compound, symmetry, system, method, remark, result
gas-phase protolysis Pt(MeCp)(CH3)3 + CH3SH → Pt(CH3S)(MeCp)(CH3)2 + CH4, -, -, ωB97M-V//ωB97X-D3(BJ), this method missed its lab check on transition metals' reaction enthalpies, reaction enthalpy ΔHr (298 K) -70.9 kJ mol⁻¹; Gibbs free energy of reaction at 100 °C and 1 bar -55.3 kJ mol⁻¹; Gibbs free energy of reaction at 200 °C and 1 bar -51.7 kJ mol⁻¹; Gibbs free energy of reaction at 300 °C and 1 bar -48.2 kJ mol⁻¹; Gibbs free energy of reaction at 400 °C and 1 bar -44.8 kJ mol⁻¹
Si(100)-(2×1) slab with one OH at the same end of every dimer in a row and one H at the opposite end, -, "Si atom (in Cl2Si; bonded to 2 Cl, and to O and Si of the surface) of reacted SiCl2 (turned into Cl2HOSi (with OH from the slab, on Si)), θ = 0.85 nm⁻²", HSE06 ΔSCF on r2SCAN+rVV10 geometries, "not checked against measurements; the surface is metastable, as it has a lower form; other products may be lower", Si 2p3/2 core-level shift with respect to Si bound to 2 Cl atoms in gaseous SiCl₂ -2.82 eV
non-crystalline Ga-Zn oxide of metal composition Ga:Zn = 1:5, -, "O atom (bonded to 4 Zn at 1.95 to 2.09 Å), quenched structure 3, no defects", HSE06 on r2SCAN geometries, such values missed their lab check; a learned potential made the glass, electric quadrupole coupling constant C_Q of the O-17 nucleus 3.14 MHz
non-crystalline Ga-Zn oxide of metal composition Ga:Zn = 1:2, -, "O atom (bonded to 1 Ga and 3 Zn; 3.25 Å from the defect) at interstitial H (charge +1; as a hydroxyl; nearest metals Zn at 2.3 Å, Zn at 2.5 Å, Ga at 2.6 Å, Zn at 2.8 Å and Ga at 2.9 Å)", r²SCAN, "not checked against measurements; a learned potential made the glass; includes a lasting rearrangement of the glass; without the cell's charged background, about 0.2 eV higher per unit of positive charge; with the core hole its sign may differ", "initial-state ΔBE(O 1s) vs. the O mean in the defect-free film 0.37 eV; O 1s BE shift (initial state only, same atom, defective minus pristine) -0.07 eV"
zinc-blende GaP, F4̄3m, "substitutional gold on the gallium site (Au_Ga), charge -1, spin 1/2, about Cs symmetry, nucleus: P with 4 Ga at 2.36 to 2.38 Å, 7.69 Å from the atom with the most spin, mean of 2 alike", PBEsol on HSE06 geometries, the isotropic part lacks core polarization; in a test radical the isotropic part was over 25% off the all-electron value, ³¹P isotropic hyperfine interaction a_iso 28.5 MHz; axial hyperfine parameter b of phosphorus-31 (with A∥ = a + 2b) 9.86 MHz
TaC, Fm3̄m, "unsupported (100) film with a thickness of 2.23 nm, made, 10-layer slab", PBEsol on rescaled r2SCAN geometries, not checked against measurements, "excess energy with respect to bulk at 0 K 0.111 eV/atom; energy relative to bulk, normalised to the nominal surface area (T = 0 K) 1.81 J/m^2"
"bare, unpassivated (100) TiN", -, "surface Ti atom (bonded to 5 N, and to N of the adsorbate; level with the adsorbate-free surface's top heavy atom) beside the adsorbed product of the step SiH3(NSi2H6) → SiH3* + NSi2H6*, θ = 0.86 nm⁻²", r2SCAN+rVV10, the program warned about the relaxation's electronic state; the product may have lower forms, smallest bond length d(Ti–N) 2.03 Å; longest Ti–N bond length 2.23 Å; bond length between surface Ti and adsorbate N 2.18 Å
amorphous In-Ga-Zn-O (In:Ga:Zn = 2:3:1), -, "Ga atom (bonded to 4 O; 3.90 Å from the defect) at an O vacancy (charge 0; the missing O was bonded to 1 In, 1 Ga and 1 Zn; nearest metals In at 1.8 Å, Ga at 2.0 Å, Zn at 2.2 Å, In at 3.3 Å and In at 3.5 Å)", HSE06 on r2SCAN geometries, such values missed their lab check; a learned potential made the glass; includes a lasting rearrangement of the glass, ⁷¹Ga quadrupolar coupling constant C_Q 20.3 MHz
monoclinic Ga₂O₃, -, "substitutional cobalt on the gallium site (Co_Ga), Ga site, CN = 6 (O), d_avg = 2.00 Å, M = 2 μB (q = 0), 3 μB (q = -1), metastable at q = 0", HSE, a lower electronic state was found; the host also self-traps holes; such values missed their lab check, emission FWHM at 0 K for hole capture in charge state -1 0.56 eV
gas-phase dissociative electron attachment e⁻ + ScCp2(SiH3) → ScCp2 + SiH3⁻, -, -, ωB97M-V//ωB97X-D3(BJ), not checked against measurements, thermochemical threshold at 0 K 1.01 eV
non-crystalline In-Ga oxide of metal composition In:Ga = 3:1, -, "O atom (bonded to 3 In and 1 Ga; 2.96 Å from the defect) at interstitial H (charge -1; as a hydroxyl; nearest metals Ga at 2.7 Å, Ga at 2.7 Å, In at 2.8 Å, In at 2.8 Å and Ga at 3.2 Å)", r²SCAN, "such values missed their lab check; a learned potential made the glass; metals trap two of the electrons, and in HSE06 such forms are almost never as stable as charge +1; includes a lasting rearrangement of the glass; the sign means little, as η is near 1", electric quadrupole coupling constant C_Q of the O-17 nucleus -2.00 MHz; ηQ 0.95
Si dangling bond backed by two O and one Si near the SiO₂/Si(111) interface, -, "1.4 Å into the amorphous SiO2 from interface 1, total charge 0, reaction: Si• + H2O → Si-OH + H", r2SCAN + transition-state theory with a kT/h prefactor, "one path at one site in one model; the bonds that change differ from those named; the released atom ends up bonded, not free; an end point may not be fully relaxed; only one step of a longer route, starting from an intermediate; not checked against measurements", "log10 kr (s⁻¹, ZPE-corrected, T = 125 °C) 5.9; log10 kr (s⁻¹, ZPE-corrected, T = 400 °C) 9.0"
Ge(100)-(2×1) slab with one OH at the same end of every dimer in a row and one H at the opposite end, -, "surface O atom (bonded to H and Ge, and to Hf of the adsorbate; 0.1 Å above the adsorbate-free surface's top heavy atom) beside reacted HfCl4 (split into Cl3HHfO (with OH from the slab, on O) and Cl (on Ge)), θ = 0.78 nm⁻²", PBEsol ΔSCF on r2SCAN+rVV10 geometries, "its lab check passed, but had no case like this; other products may be lower", "O 1s core-level binding energy (CLBE, from the surface's pre-adsorption vacuum level, aligned to one measured peak) 536.99 eV"
V-O bond breaking by H₃PO₄(aq) in V₂O₅ modeled as a VO(OH)₂-OVO(OH)₂ cluster, -, "3 added explicit waters, c(etchant) = 1 mol/L, via initial addition of the new group to the metal", ωB97M-V/SMD//B3LYP-D4, "this method missed its lab check; in ωB97M-V/SMD it lies below a neighboring minimum, so is no barrier from that side; includes the metal's uptake of water; the metal may hold too few waters; forms with a further bridge, which can be much lower, were left out", "Gibbs energy of activation Δ‡G for TS1 measured from the isolated reactants (formation of the V-O bond, 25 °C) 34.7 kJ mol⁻¹"
zinc-blende GaAs, -, "gallium–magnesium complex (Ga_As–Mg_Ga), most stable geometry for each charge state", DD-r2SCAN, -, "lowest of the three principal elastic dipole components, charge -1, Fermi level pinned to the VBM (positive = lattice dilation) -2.1 eV; intermediate principal component of the defect elastic dipole in charge state -1, Fermi energy at the valence-band maximum, positive for a defect that expands the host 9.0 eV; P1 in the -1 charge state for EF = Ev (elastic dipole principal values ordered P1 ≥ P2 ≥ P3, positive for dilatation of the crystal) 9.0 eV"
hydroxylated monoclinic ZrO₂ (1̄11) facet with 4.5 μ-OH groups per nm², -, "surface Zr atom (bonded to 6 O, and to O of the adsorbate; 1.3 Å below the adsorbate-free surface's top heavy atom) beside intact adsorbed H2O2, θ = 0.75 nm⁻²", HSE06 ΔSCF on r2SCAN+rVV10 geometries, "its lab check passed, but had no case like this; its calibration, in a metal, may not carry over; at best metastable, as a reacted form is lower; a bond of the surface opens; less sure for a transition metal in a compound", "Zr 3d5/2 core-level binding energy (CLBE, from the surface's pre-adsorption vacuum level, aligned to one measured peak) 186.49 eV"